RhScF6 (R-3), conduction electrons / HSE06+SOC / Seebeck coefficient at 600 K (doping 1e+18 per cm³): -803 μV/K / Seebeck coefficient at 600 K (doping 1e+19 per cm³): -605 μV/K / Seebeck coefficient at 600 K (doping 1e+20 per cm³): -406 μV/K / Seebeck coefficient at 600 K (doping 1e+21 per cm³): -208 μV/K
AgCd2AlO4 (I-42m), electrons / HSE06+SOC / Seebeck coefficient at 600 K (doping 1e+18 per cm³): -421 μV/K / Seebeck coefficient at 600 K (doping 1e+19 per cm³): -230 μV/K / Seebeck coefficient at 600 K (doping 1e+20 per cm³): -80 μV/K
BiLuO2 (R-3m), hole carriers / r2SCAN+SOC (remark: The undoped crystal's own electrons and holes change the coefficient by 10 μV/K or more up to 10²¹ per cm³ at 300 K, up to 10²¹ at 600 K and up to 10²¹ at 900 K, and the second set's often at heavier doping and lower temperature too. Those values, of which some even have their sign reversed, hang on the overlap, and on giving electrons and holes the same relaxation time. r2SCAN can close a real gap. HSE06 gives these bands no gap) / Seebeck coefficient at 600 K (doping 1e+18 per cm³): -2 μV/K / Seebeck coefficient at 600 K (doping 1e+19 per cm³): -2 μV/K / Seebeck coefficient at 600 K (doping 1e+20 per cm³): -2 μV/K / Seebeck coefficient at 600 K (doping 1e+21 per cm³): -2 μV/K
In4Sn3O12 (P1), holes / HSE06+SOC (remark: The holes are so heavy that they may hop rather than move in bands, which the calculation assumes) / Seebeck coefficient at 600 K (doping 1e+18 per cm³): 830 μV/K / Seebeck coefficient at 600 K (doping 1e+19 per cm³): 632 μV/K / Seebeck coefficient at 600 K (doping 1e+20 per cm³): 434 μV/K / Seebeck coefficient at 600 K (doping 1e+21 per cm³): 236 μV/K
HgAg2SiS4 (Pmn2_1), conduction electrons / HSE06+SOC / Seebeck coefficient at 600 K (doping 1e+18 per cm³): -394 μV/K / Seebeck coefficient at 600 K (doping 1e+19 per cm³): -205 μV/K / Seebeck coefficient at 600 K (doping 1e+20 per cm³): -69 μV/K
Cs2PdI2Br4 (I4/mmm), holes / r2SCAN+SOC (remark: The undoped crystal's own electrons and holes change the coefficient by 10 μV/K or more up to 10¹⁹ per cm³ at 600 K and up to 10²⁰ at 900 K, and the second set's often at heavier doping and lower temperature too. Those values, of which some even have their sign reversed, hang on the gap, and on giving electrons and holes the same relaxation time. r2SCAN usually makes a gap too narrow. HSE06 gives these bands a gap of 1.02 eV) / Seebeck coefficient at 600 K (doping 1e+18 per cm³): -249 μV/K / Seebeck coefficient at 600 K (doping 1e+19 per cm³): 380 μV/K / Seebeck coefficient at 600 K (doping 1e+20 per cm³): 259 μV/K / Seebeck coefficient at 600 K (doping 1e+21 per cm³): 102 μV/K
Zn2Cd2Te3Se (C2), hole carriers / r2SCAN+SOC / Seebeck coefficient at 600 K (doping 1e+18 per cm³): 562 μV/K / Seebeck coefficient at 600 K (doping 1e+19 per cm³): 367 μV/K / Seebeck coefficient at 600 K (doping 1e+20 per cm³): 188 μV/K / Seebeck coefficient at 600 K (doping 1e+21 per cm³): 67 μV/K
SrSb2F12 (P-1), conduction electrons / HSE06+SOC / Seebeck coefficient at 600 K (doping 1e+18 per cm³): -544 μV/K / Seebeck coefficient at 600 K (doping 1e+19 per cm³): -348 μV/K / Seebeck coefficient at 600 K (doping 1e+20 per cm³): -164 μV/K / Seebeck coefficient at 600 K (doping 1e+21 per cm³): -41 μV/K
Ba5Sb4 (Cmce), conduction electrons / HSE06+SOC / Seebeck coefficient at 600 K (doping 1e+18 per cm³): -547 μV/K / Seebeck coefficient at 600 K (doping 1e+19 per cm³): -546 μV/K / Seebeck coefficient at 600 K (doping 1e+20 per cm³): -351 μV/K / Seebeck coefficient at 600 K (doping 1e+21 per cm³): -152 μV/K
Li2B2Se5 (C2/c), holes / HSE06+SOC / Seebeck coefficient at 600 K (doping 1e+18 per cm³): 618 μV/K / Seebeck coefficient at 600 K (doping 1e+19 per cm³): 421 μV/K / Seebeck coefficient at 600 K (doping 1e+20 per cm³): 239 μV/K / Seebeck coefficient at 600 K (doping 1e+21 per cm³): 113 μV/K
Hg2SO4 (P2/c), conduction electrons / r2SCAN+SOC / Seebeck coefficient at 600 K (doping 1e+18 per cm³): -480 μV/K / Seebeck coefficient at 600 K (doping 1e+19 per cm³): -285 μV/K / Seebeck coefficient at 600 K (doping 1e+20 per cm³): -115 μV/K
ordered Mg0.2Cd0.8Se (I-4), conduction electrons / HSE06+SOC / Seebeck coefficient at 600 K (doping 1e+18 per cm³): -334 μV/K / Seebeck coefficient at 600 K (doping 1e+19 per cm³): -154 μV/K / Seebeck coefficient at 600 K (doping 1e+20 per cm³): -47 μV/K
Ca3SiN3F (C2/c), electrons / r2SCAN+SOC / Seebeck coefficient at 600 K (doping 1e+18 per cm³): -501 μV/K / Seebeck coefficient at 600 K (doping 1e+19 per cm³): -306 μV/K / Seebeck coefficient at 600 K (doping 1e+20 per cm³): -134 μV/K / Seebeck coefficient at 600 K (doping 1e+21 per cm³): -67 μV/K
CdBiO2Cl (P2_1/m), conduction electrons / r2SCAN+SOC / Seebeck coefficient at 600 K (doping 1e+18 per cm³): -617 μV/K / Seebeck coefficient at 600 K (doping 1e+19 per cm³): -420 μV/K / Seebeck coefficient at 600 K (doping 1e+20 per cm³): -232 μV/K / Seebeck coefficient at 600 K (doping 1e+21 per cm³): -88 μV/K
GaMg2AgSe4 (I-42m), conduction electrons / r2SCAN+SOC / Seebeck coefficient at 600 K (doping 1e+18 per cm³): -365 μV/K / Seebeck coefficient at 600 K (doping 1e+19 per cm³): -180 μV/K / Seebeck coefficient at 600 K (doping 1e+20 per cm³): -57 μV/K
CaN6 (Fddd), hole carriers / HSE06+SOC / Seebeck coefficient at 600 K (doping 1e+18 per cm³): 853 μV/K / Seebeck coefficient at 600 K (doping 1e+19 per cm³): 655 μV/K / Seebeck coefficient at 600 K (doping 1e+20 per cm³): 456 μV/K / Seebeck coefficient at 600 K (doping 1e+21 per cm³): 256 μV/K
NiSrC2 (Amm2), conduction electrons / HSE06+SOC / Seebeck coefficient at 600 K (doping 1e+18 per cm³): -304 μV/K / Seebeck coefficient at 600 K (doping 1e+19 per cm³): -451 μV/K / Seebeck coefficient at 600 K (doping 1e+20 per cm³): -266 μV/K / Seebeck coefficient at 600 K (doping 1e+21 per cm³): -106 μV/K
AlZn2CuTe4 (I-42m), hole carriers / r2SCAN+SOC / Seebeck coefficient at 600 K (doping 1e+18 per cm³): 564 μV/K / Seebeck coefficient at 600 K (doping 1e+19 per cm³): 368 μV/K / Seebeck coefficient at 600 K (doping 1e+20 per cm³): 186 μV/K / Seebeck coefficient at 600 K (doping 1e+21 per cm³): 70 μV/K
Ga2ZnO4 (Imma), conduction electrons / HSE06+SOC / Seebeck coefficient at 600 K (doping 1e+18 per cm³): -413 μV/K / Seebeck coefficient at 600 K (doping 1e+19 per cm³): -222 μV/K / Seebeck coefficient at 600 K (doping 1e+20 per cm³): -74 μV/K
HgSO4 (Pmn2_1), hole carriers / r2SCAN+SOC / Seebeck coefficient at 600 K (doping 1e+18 per cm³): 776 μV/K / Seebeck coefficient at 600 K (doping 1e+19 per cm³): 578 μV/K / Seebeck coefficient at 600 K (doping 1e+20 per cm³): 380 μV/K / Seebeck coefficient at 600 K (doping 1e+21 per cm³): 185 μV/K
LiH2PO2 (C2/m), holes / r2SCAN+SOC (remark: The holes are so heavy that they may hop rather than move in bands, which the calculation assumes) / Seebeck coefficient at 600 K (doping 1e+18 per cm³): 797 μV/K / Seebeck coefficient at 600 K (doping 1e+19 per cm³): 598 μV/K / Seebeck coefficient at 600 K (doping 1e+20 per cm³): 400 μV/K / Seebeck coefficient at 600 K (doping 1e+21 per cm³): 204 μV/K
Ti2CeO6 (C2/c), conduction electrons / r2SCAN+SOC (remark: The undoped crystal's own electrons and holes change the coefficient by 10 μV/K or more up to 10¹⁹ per cm³ at 900 K, and the second set's often at heavier doping and lower temperature too. Those values hang on the gap, and on giving electrons and holes the same relaxation time. r2SCAN usually makes a gap too narrow. HSE06 gives these bands a gap of 3.08 eV; The electrons are so heavy that they may hop rather than move in bands, which the calculation assumes) / Seebeck coefficient at 600 K (doping 1e+18 per cm³): -894 μV/K / Seebeck coefficient at 600 K (doping 1e+19 per cm³): -696 μV/K / Seebeck coefficient at 600 K (doping 1e+20 per cm³): -497 μV/K / Seebeck coefficient at 600 K (doping 1e+21 per cm³): -298 μV/K
Ba2SrAs2O8 (R-3m), conduction electrons / HSE06+SOC / Seebeck coefficient at 600 K (doping 1e+18 per cm³): -469 μV/K / Seebeck coefficient at 600 K (doping 1e+19 per cm³): -274 μV/K / Seebeck coefficient at 600 K (doping 1e+20 per cm³): -107 μV/K
GaAuBa (P2_13), conduction electrons / r2SCAN+SOC (remark: The undoped crystal's own electrons and holes change the coefficient by 10 μV/K or more up to 10²¹ per cm³ at 300 K, up to 10²¹ at 600 K and up to 10²¹ at 900 K, and the second set's often at heavier doping and lower temperature too. Those values, of which some even have their sign reversed, hang on the overlap, and on giving electrons and holes the same relaxation time. r2SCAN can close a real gap. HSE06 gives these bands no gap) / Seebeck coefficient at 600 K (doping 1e+18 per cm³): 24 μV/K / Seebeck coefficient at 600 K (doping 1e+19 per cm³): 24 μV/K / Seebeck coefficient at 600 K (doping 1e+20 per cm³): 23 μV/K / Seebeck coefficient at 600 K (doping 1e+21 per cm³): 4 μV/K
PbCsBr3 (P4/mbm), hole carriers / r2SCAN+SOC / Seebeck coefficient at 600 K (doping 1e+18 per cm³): 388 μV/K / Seebeck coefficient at 600 K (doping 1e+19 per cm³): 202 μV/K / Seebeck coefficient at 600 K (doping 1e+20 per cm³): 75 μV/K
Ta2Zn3O8 (C2/c), hole carriers / r2SCAN+SOC (remark: The holes are so heavy that they may hop rather than move in bands, which the calculation assumes) / Seebeck coefficient at 600 K (doping 1e+18 per cm³): 817 μV/K / Seebeck coefficient at 600 K (doping 1e+19 per cm³): 619 μV/K / Seebeck coefficient at 600 K (doping 1e+20 per cm³): 420 μV/K / Seebeck coefficient at 600 K (doping 1e+21 per cm³): 222 μV/K
Mg3ZnO4 (P4/mmm), electrons / HSE06+SOC / Seebeck coefficient at 600 K (doping 1e+18 per cm³): -445 μV/K / Seebeck coefficient at 600 K (doping 1e+19 per cm³): -252 μV/K / Seebeck coefficient at 600 K (doping 1e+20 per cm³): -92 μV/K
AgThPO (P4/nmm), conduction electrons / r2SCAN+SOC (remark: The undoped crystal's own electrons and holes change the coefficient by 10 μV/K or more up to 10¹⁸ per cm³ at 300 K, up to 10¹⁹ at 600 K and up to 10¹⁹ at 900 K, and the second set's often at heavier doping and lower temperature too. Those values hang on the gap, and on giving electrons and holes the same relaxation time. r2SCAN usually makes a gap too narrow. HSE06 gives these bands a gap of 0.30 eV) / Seebeck coefficient at 600 K (doping 1e+18 per cm³): -48 μV/K / Seebeck coefficient at 600 K (doping 1e+19 per cm³): -157 μV/K / Seebeck coefficient at 600 K (doping 1e+20 per cm³): -80 μV/K
KC3O3 (Fddd), electrons / HSE06+SOC / Seebeck coefficient at 600 K (doping 1e+18 per cm³): -761 μV/K / Seebeck coefficient at 600 K (doping 1e+19 per cm³): -563 μV/K / Seebeck coefficient at 600 K (doping 1e+20 per cm³): -365 μV/K / Seebeck coefficient at 600 K (doping 1e+21 per cm³): -168 μV/K
CdMg2SeS2 (Cmc2_1), conduction electrons / HSE06+SOC / Seebeck coefficient at 600 K (doping 1e+18 per cm³): -399 μV/K / Seebeck coefficient at 600 K (doping 1e+19 per cm³): -209 μV/K / Seebeck coefficient at 600 K (doping 1e+20 per cm³): -68 μV/K
Nb4Li2O11 (C2/c), conduction electrons / HSE06+SOC / Seebeck coefficient at 600 K (doping 1e+18 per cm³): -702 μV/K / Seebeck coefficient at 600 K (doping 1e+19 per cm³): -503 μV/K / Seebeck coefficient at 600 K (doping 1e+20 per cm³): -306 μV/K / Seebeck coefficient at 600 K (doping 1e+21 per cm³): -113 μV/K
InZnAgTe3 (Cm), hole carriers / r2SCAN+SOC (remark: The undoped crystal's own electrons and holes change the coefficient by 10 μV/K or more up to 10¹⁸ per cm³ at 600 K and up to 10¹⁹ at 900 K, and the second set's often at heavier doping and lower temperature too. Those values hang on the gap, and on giving electrons and holes the same relaxation time. r2SCAN usually makes a gap too narrow. HSE06 gives these bands a gap of 0.87 eV) / Seebeck coefficient at 600 K (doping 1e+18 per cm³): 513 μV/K / Seebeck coefficient at 600 K (doping 1e+19 per cm³): 351 μV/K / Seebeck coefficient at 600 K (doping 1e+20 per cm³): 180 μV/K / Seebeck coefficient at 600 K (doping 1e+21 per cm³): 53 μV/K